Simulation summary

bare Ru(0001), surface Ru atom (bonded to H and 9 Ru; level with the adsorbate-free surface's top heavy atom) beside intact adsorbed SiH2(NEt2)2, coverage 0.63 per nm² by r²SCAN ΔSCF on r²SCAN+rVV10 geometries (remark: its lab check passed, but had no case like this; at best metastable, as a reacted form is lower) => Ru 3d5/2 core-level binding energy (CLBE, Fermi-level reference, aligned to one measured peak) 279.66 eV, E_B(Ru 3d5/2) − E_B(substrate Ru 3d5/2) -0.33 eV, ΔBE_initial(Ru 3d5/2) vs. substrate peak -0.28 eV, final-state contribution to the Ru 3d5/2 core-level shift relative to the substrate peak -0.05 eV